According to r2SCAN meta-GGA, Sr₃Cu₂Ag₄ (C2/m) has a spectral extent of optical hyperbolicity of 0.00 eV and an average imaginary part of the interband relative permittivity (800–2500 nm) of 18.